First-principles data

ωB97M-V//r2SCAN+rVV10 predicts that CF2 over hydroxylated h-La2O3(0001) (hexagonal, 10.0 OH per nm²) (coverage 0.83 per nm², intact) (remark: not checked against measurements; one of several forms of this termination; the surface is metastable, as it has a lower form; at best metastable, as a reacted form is lower in r2SCAN+rVV10; a bond of the surface opens) has an adsorption energy, negative when adsorption is favourable of -1.61 eV.
r2SCAN+rVV10 predicts that the ligand transfer F* + SiCl2(CH3)2 → Cl* + SiFCl(CH3)2, which hands Cl to a top Zr atom (originally bonded to 6 F) on (100) surface of β-ZrF4 (1.54 nm² cell) has a q_TS(Zr) of the reacting atom (Bader) of 2.86 e, a q_TS(F) of the reacting atom (Bader) of -0.78 e, a q_TS(Si) of the reacting atom (Bader) of 2.90 e and a q_TS(Cl) of the reacting atom (Bader) of -0.63 e.
PBEsol + defect scattering theory gives Al_{Si} in MoSi2 (I4/mmm) (remark: not checked against measurements; only the initial slope, as a whole at.% may add far less; may not be converged with the cell's size) a direction-averaged residual resistivity per atomic percent in the dilute limit of 10.2 μΩ cm per at.%.
r2SCAN on HSE06 geometries gives the Vac_{O}–Vac_{O} complex in ordered Hf0.5Zr0.5O2 (Pc) (polar orthorhombic phase, Hf and Zr in alternate (001) planes, charge +1, spin 1/2, on the O site with 1 Hf and 2 Zr at a mean 2.11 Å and the O site with 2 Hf and 2 Zr at a mean 2.19 Å, about C1 symmetry, nucleus: Zr with 5 O at 2.03 to 2.29 Å, 3.93 Å from the atom with the most spin) a C_Q(⁹¹Zr) of -33.9 MHz and a site spin magnetisation (Voronoi-cell integration) of 0.145 electrons.
rev-vdW-DF2 predicts that Cp adsorbed on Hf/N-terminated HfN(100) (remark: the program warned about an electronic state) has a net atoms-in-molecules (AIM) charge of the adsorbate of -0.68 e, an adsorbate-induced work function change, one adsorbate per 1.03 nm² of 0.20 eV and a largest harmonic frequency of the adsorbed species of 3113 cm⁻¹.
optB86b-vdW gives a MoSSe/WSe2 heterobilayer with AbA BaB stacking (MoSSe on top, Se-Mo-S from bottom to top) (sites lettered from the bottom, anions in capitals, strained to a common lattice) (remark: not checked against measurements; sensitive to the choice of valence shells) a vertical separation between the closest atomic planes of neighboring layers of 3.192 Å.
binary-encounter-Bethe (BEB) theory on Hartree-Fock orbitals with an ωB97M-V threshold predicts that gaseous MoOCl(OH) (name: chloro(hydroxo)oxomolybdenum) (remark: not checked against measurements; Hartree-Fock's electronic state may differ from DFT's) has an electron-impact total ionization cross section (TICS) at 70 eV of 9.90 Å², an electron-impact total ionization cross section (TICS) at 100 eV of 9.93 Å², an electron-impact total ionization cross section (TICS) at 200 eV of 8.27 Å², an electron-impact total ionization cross section (TICS) at 500 eV of 5.05 Å² and an electron-impact total ionization cross section (TICS) at 1000 eV of 3.11 Å².
r2SCAN+rVV10//rev-vdW-DF2 gives the reaction Al(acac)(CH3)2* → Al(acac)(CH3)* + CH3* on Co(0001) (acac: acetylacetonate) (remark: the same calculation in rev-vdW-DF2 missed its lab check; its magnetic state may differ from rev-vdW-DF2's; no saddle, as the path falls straight to the products; the top lies below the separated reactants or products) an energy of the highest point on the proposed path relative to the adsorbed reactant of -0.01 eV and an apparent barrier along the proposed path, referenced to the gas-phase reactant of -1.52 eV.
r2SCAN gives decohesion at a (110) layer of interstitial hydrogen atoms in Cu (Fm-3m) (2.77 H per nm² or 1 per 4 primitive cells of the plane, neutral cell, cut between atomic planes 1.26 Å apart) (remark: not checked against measurements) a Griffith work of fracture after relaxation (both fracture surfaces together) of 3.37 J m⁻².
HSE06 on r2SCAN geometries predicts that a Zn atom (bonded to 4 O; 2.60 Å from the defect) at an O vacancy holding one H (charge -1; as H on metal; the missing O was bonded to 1 In and 2 Zn; nearest metals Zn at 1.6 Å, Zn at 1.9 Å, In at 2.0 Å, Zn at 3.0 Å and Zn at 3.1 Å) in amorphous In-Ga-Zn oxide (In:Ga:Zn = 1:1:2) (remark: such values missed their lab check; a learned potential made the glass; it may ionize in a larger cell; metals trap two of the electrons, and in HSE06 such forms are almost never as stable as charge +1) has a ⁶⁷Zn quadrupole coupling constant (C_Q) of 28.1 MHz.
PBEsol ΔSCF on r2SCAN+rVV10 geometries gives a surface Zn atom (bonded to 3 O, and to Cl of the adsorbate; 0.1 Å below the adsorbate-free surface's top heavy atom) beside the adsorbed product of the step MoO2Cl2 → MoO2Cl* + Cl* on unfunctionalized (10-10) face of ZnO in the wurtzite structure (coverage 0.75 per nm²) (remark: its lab check passed, but had no case like this; its calibration, in a metal, may not carry over; the product may have lower forms) a binding energy E_b of the zinc 2p3/2 level with respect to the vacuum level of the surface without adsorbates (calibrated to one measured line) of 1026.30 eV.
ωB97M-V without VV10//ωB97X-D3(BJ) predicts that gaseous AlMe(hfac) (name: (hexafluoroacetylacetonato)(methyl)aluminium) has a dipole moment of 4.20 D.
r2SCAN+rVV10 predicts that the band of the Ge-H stretch of GeH bonded to three Ge (one mode per cell) at the reacting site before the step SiH4(g) → SiH3* + H* (at two bonded surface atoms (bare Ge and bare Ge)) on Ge(110) with adsorbed H covering the rest of the surface (1.4 nm² cell) has a harmonic vibrational frequency of 2020 cm⁻¹, a band position with Morse anharmonic correction of 1939 cm⁻¹ and a harmonic frequency of the deuterated isotopologue (D replacing H) of 1438 cm⁻¹.
RPBE//rev-vdW-DF2 gives the elementary step CHCCHCHCC* → CHCCH* + CHCC* on Si-terminated PtSi(011) (b < a < c setting) (remark: not checked against measurements) a ΔE_r (each adsorbed species calculated separately) of 0.97 eV.
transition-state theory on r2SCAN+rVV10 predicts that one CO2 molecule in Si40O40N18C10H14 model of amorphous SiOCN with 11 at.% hydrogen (remark: not checked against measurements; the glass is a bond-switching model; for the intact gas, which may also react with the glass; uncertain by an order of magnitude or more; a real film may be far more permeable) has a dilute-gas permeability at 200 °C (log10 of the value in mol/(m s Pa), median of 5 cells) of -22.4 and a dilute-gas permeability at 400 °C (log10 of the value in mol/(m s Pa), median of 5 cells) of -20.4.
rev-vdW-DF2//r2SCAN+rVV10 gives the reaction O-H* + Hf(NMe2)4 → O-Hf(NMe2)3* + HNMe2 (Hf(NMe2)4 = tetrakis(dimethylamido)hafnium) at a full inhibitor layer of trimethoxy(propyl)silane (bound by Si(nPr)(OMe)3 + H* → SiC5H13O2* + CH4O; 1.8 per nm²), less one molecule per cell, on TiN(111) terminated by a full O overlayer where the next N plane would sit, with one H per three O (1.62 nm² cell) (remark: not checked against measurements) a ΔE_rxn (separated reactants → adsorbed products) of -1.83 eV.
HSE06 gives migration of the Sn_{Zr}–Vac_{Zr} pair in m-ZrO2 (path: the lowest for long-range travel along one line, charge -4) (remark: a rival form or path lies close; not checked against measurements) a minimum eigenvalue of ΔP_ij = P_ij(saddle) − ⟨P_ij(ground state)⟩, averaged over orientations, P being the elastic dipole tensor (positive for expansion) of -10.4 eV, a ΔP_2 (ΔP_1 ≤ ΔP_2 ≤ ΔP_3), principal values of the saddle-point elastic dipole minus the orientation-averaged ground-state dipole, positive = expansive of 3.9 eV and a ΔP_max, largest principal elastic dipole of the transition state after subtracting the orientation-averaged ground-state dipole (positive for dilatation of the crystal) of 8.4 eV.
ωB97M-V/SMD//B3LYP-D4 gives Si-Si scission by HCl(aq) (Si model cluster: Si(SiH3)F2-SiH3) (3 further explicit waters, etchant at 1 mol/L, its parts already together, associative path) (remark: this method missed its lab check) an electronic energy of the pre-reaction complex with respect to the separated reactants of -43.8 kJ mol⁻¹, an electronic energy of TS1 (Si–Cl bond formation and H transfer) relative to the separated reactants of -29.5 kJ mol⁻¹, an electronic energy change on forming the intermediate adduct from the isolated reactants of -32.9 kJ mol⁻¹, an electronic energy of the second transition state relative to the separated reactants (Si-Si breaks and 2 H transfers) of 75.0 kJ/mol and an electronic energy of the post-reactive complex measured from the reactants at infinite separation of -123.1 kJ mol⁻¹.
r2SCAN gives Si_{i} in 4H-SiC (4H polytype, charge +2, C3v symmetry, atom: the defect's Si, with 3 C and 6 Si as neighbours) an Einstein frequency along the stiffest axis (all other atoms fixed) of 534 cm⁻¹, a single-atom vibrational frequency along the axis of intermediate stiffness with all other atoms frozen of 534 cm⁻¹ and an Einstein-oscillator wavenumber ν̃_E for one atom vibrating along its axis of smallest force constant in an otherwise rigid lattice of 478 cm⁻¹.
r2SCAN+SOC + Boltzmann transport with a constant mean free path gives Lu5Ni2In4 (Pbam) (r2SCAN structure, axes c < a < b) (remark: not checked against measurements) an orbital MR (B ⊥ I, Bλ = 100 T nm, three-axis average) of 3.6 %, an orbital MR (B ⊥ I, Bλ = 1000 T nm, three-axis average) of 74 %, an orbital LMR at B × MFP = 100 T nm (mean of three axes) of 0.91 % and an orbital LMR at B × MFP = 1000 T nm (mean of three axes) of 11 %.
DD-RSH-CAM predicts that Ag_{i} in ordered In0.125Al0.875N (Cm) (an ordered alloy) has a r_min(Ag–N), charge state q = +2 of 2.07 Å, a r_min(Ag–N), charge state q = +1 of 2.04 Å and a r_min(Ag–N), charge state q = -1 of 2.12 Å.
r2SCAN+rVV10 predicts that (0001)-oriented wurtzite Al0.67Sc0.33N between short-circuited iridium-terminated IrAl(001) electrodes (8 cation planes thick, ordered alloy with zigzag chains of the rarer cation, CsCl-type IrAl strained to fit the film, abrupt single-domain model, planes counted from the interface that the polarization points away from) (remark: not checked against measurements; the electrode is strained by up to 5.7%) has a cation–anion polar displacement along the film normal in cation plane 1 of 0.44 Å, a cation–anion polar displacement along the film normal in cation plane 2 of 0.49 Å, a cation–anion polar displacement along the film normal in cation plane 3 of 0.49 Å, a cation–anion polar displacement along the film normal in cation plane 4 of 0.49 Å, a cation–anion polar displacement along the film normal in cation plane 5 of 0.49 Å and a cation–anion polar displacement along the film normal in cation plane 6 of 0.49 Å.
rev-vdW-DF2 gives the band of the antisymmetric deformation of CH3 bonded to N (8 modes per cell) at the reacting site after the step O-H* + HfCp(NMe2)3 → O-Hf(C5H5)(NMe2)2* + HNMe2 on hydroxylated (101) face of α-cristobalite SiO2 with 4.9 OH nm⁻² present as single silanols (1.6 nm² cell) (remark: such values missed their lab check in r2SCAN+rVV10; the product may have lower forms) an intensity-weighted band centre (harmonic) of 1438 cm⁻¹.
DD-RSH-CAM predicts that P on Ga's site in zinc-blende GaSb (F-43m) (remark: an unsure finite-size correction) has a ZPL energy for electron capture by the +1 charge state of 0.56 eV.
rev-vdW-DF2//r2SCAN+rVV10 gives the reaction Ru(chd)(CO)3 → Ru(chd)(CO)2* + CO* (Ru(chd)(CO)3 = tricarbonyl(1,3-cyclohexadiene)ruthenium) at a full inhibitor layer of (dimethylamino)trimethylsilane (bound by SiMe3(NMe2) → SiC5H14N* + ½ H2; 1.9 per nm²) on clean (0001) surface of ruthenium (1.57 nm² cell) (remark: not checked against measurements; the inhibitors move aside, over an unknown barrier) a ΔE_rxn (separated reactants → adsorbed products) of -2.54 eV.
HSE06 at r2SCAN's lattice predicts that a vacancy of N next to interstitial H in wurtzite GaN (P63mc) (charge +2, C3v symmetry, local vibrational mode: the 2nd highest of 2) (remark: the H fills the vacancy; may lie within the host's longitudinal optical band) has a harmonic vibrational frequency (72-site supercell, single k-point) of 772 cm⁻¹.
PBE0-D3(BJ) predicts that gaseous [InH2(NMe2)]2 has a coordination bond length In-H, central atom to ligand of 1.723 Å, a coordination bond length In-N, central atom to ligand of 2.230 Å, an intrinsic atomic orbital (IAO) charge of the central In atom of 0.64 e, a q_Bader(In), central atom of 1.28 e and an internuclear distance between the central atoms of 3.261 Å.
r2SCAN+rVV10 gives P42/nmc tetragonal ZrO2, La on 6.25% of cation sites, compensating O vacancies on 1.56% of O sites (clamped to the polar phase's (111) plane at -3% biaxial strain, in its own lowest orientation, one quasi-random Zr30La2O63 cell) (remark: not checked against measurements; the tetragonal cell is distorted, and is tetragonal only on average) a shortest lattice parameter of the pseudocubic cell of 5.142 Å, an intermediate pseudocubic lattice parameter of 5.151 Å and a longest pseudocubic lattice constant of 5.328 Å.
ωB97X-D3(BJ) gives gaseous SnCp2⁺ (doublet, rearranged, cation of: bis(cyclopentadienyl)tin) a zero-point energy correction of 4.502 eV.
r2SCAN + a Boltzmann size-effect model predicts that CaCu5-type YCu5 ((0001) top surface, current in that plane and perpendicular to [11-20], single crystal with fully diffuse surfaces) (remark: not checked against measurements; its bulk resistivity comes from a calculation that missed its lab check) has a resistivity at 295 K for a film thickness of 5 nm of 21.0 μΩ cm, a resistivity at 295 K for a film thickness of 10 nm of 17.1 μΩ cm and a resistivity at 295 K for a film thickness of 20 nm of 14.7 μΩ cm.
rev-vdW-DF2 gives the band of the bend of GeH bonded to three Si (mixed with the bend of GeH bonded to Ge and two Si; 2 modes per cell) at the reacting site before the step Si-H* + MoO2Cl2 → Si-MoO2Cl* + HCl on H:Si0.5Ge0.5(100)-2×1 with both atoms of every dimer singly H-terminated (1.2 nm² cell) (remark: one random arrangement of the alloy) an intensity-weighted band centre (harmonic) of 542 cm⁻¹.
DLPNO-CCSD(T)/CBS//B3LYP-D4 plus ωB97M-V/SMD solvation with no outer waters predicts that the aqueous-phase ligand exchange between [CdCl2(H2O)4] and Cl⁻ yielding [CdCl3(H2O)3]⁻ + H2O (remark: the same calculation in ωB97M-V/SMD missed its lab check; the method's mean absolute error on like measurements is 9.5 log units) has a log10 of the complex formation constant at 25 °C of 6.5.